First-principles data

According to LDA on r2SCAN geometries, the deformation-type intrinsic stacking fault (I2) on (0001) in zinc monoxide (P63mc, #186) (with 2×10²⁰ free holes per cm³) (remark: not checked against measurements) has a fault energy per unit area of 51.3 mJ/m².
At the HSE06 on r2SCAN geometries level, the shifted antiphase boundary (APB) on the (110) plane of aluminium antimonide (F-43m, #216) (after sliding sideways from the ideal structure) (remark: not checked against measurements) shows a fault energy per unit area of 513 mJ/m².
According to RPBE on r2SCAN geometries, the CTB on (111) in gold (Fm-3m, #225) (under 2% compressive biaxial strain in the plane) (remark: not checked against measurements) has a fault energy per unit area of 2.6 mJ/m².
According to PBEsol on r2SCAN geometries, the CTB on (111) in iridium (Fm-3m, #225) (under 3% compressive strain along the plane's normal, counting the work against that constant stress) (remark: not checked against measurements) has a fault energy per unit area of 179 mJ/m².
According to DFT-r2SCAN, the antiphase boundary with (112) as its boundary plane in gallium(III) antimonide (F-43m, #216) (mean of two inequivalent boundaries) (remark: not checked against measurements; the two boundaries charge each other, so it depends on their spacing) has a fault energy per unit area of 303 mJ/m².
At the LDA on r2SCAN geometries level, the I1 stacking fault on (0001) in CdS (P63mc) (under 2% compressive biaxial strain in the plane) (remark: not checked against measurements) shows a fault energy per unit area of 1.6 mJ/m².
According to LDA on r2SCAN geometries, the antiphase boundary with (110) as its boundary plane in cadmium(II) telluride (F-43m, #216) (after sliding sideways from the ideal structure, with 10×10²⁰ free electrons per cm³) (remark: not checked against measurements) has a fault energy per unit area of 663 mJ/m².
At the HSE06 on r2SCAN geometries level, the intrinsic stacking fault on (111) in a random diamond-cubic Si0.833Ge0.167 alloy (without segregation) (remark: the same calculation in r2SCAN missed its lab check) shows a stacking fault energy of 53.0 mJ/m².
According to LDA on r2SCAN geometries, the antiphase boundary on (112) in CuPd (Pm-3m) (with a shift of 1/2[11-1]) (remark: the same calculation in r2SCAN missed its lab check) has a fault energy per unit area of 208 mJ/m².
According to DFT-r2SCAN, the four-layer cubic inclusion on (0001) in boron nitride (P63mc, #186) (both faces together) (remark: not checked against measurements) has a fault energy per unit area of -453 mJ/m² and an unrelaxed fault energy of -420 mJ/m².
At the HSE06 on r2SCAN geometries level, the stacking fault (3,2) on (0001) in SiC (P63mc) (4H polytype, Zhdanov numbers counted towards the Si face) (remark: not checked against measurements) shows a fault energy per unit area of 0.9 mJ/m².
According to LDA on r2SCAN geometries, the CTB on (111) in scandium trialuminide (Pm-3m, #221) (under 3% compressive strain along the plane's normal, counting the work against that constant stress) (remark: not checked against measurements) has a fault energy per unit area of 62.1 mJ/m².
According to RPBE on r2SCAN geometries, the intrinsic stacking fault on (111) in a random fcc Ag0.833Mg0.167 alloy (without segregation) (remark: the same calculation in r2SCAN missed its lab check) has a stacking fault energy of 6.0 mJ/m².
According to DFT-r2SCAN, the coherent twin boundary on (111) in Si (Fd-3m) (with 10×10²⁰ free electrons per cm³) (remark: not checked against measurements) has a fault energy per unit area of 31.6 mJ/m².
At the LDA on r2SCAN geometries level, the antiphase boundary with (110) as its boundary plane in zinc telluride (F-43m, #216) (after sliding sideways from the ideal structure, under 2% tensile biaxial strain in the plane) (remark: not checked against measurements) shows a fault energy per unit area of 1067 mJ/m².
At the PBEsol on r2SCAN geometries level, the coherent twin boundary on (111) in Rh (Fm-3m) (under 3% compressive strain along the plane's normal, counting the work against that constant stress) (remark: not checked against measurements) shows a fault energy per unit area of 102 mJ/m².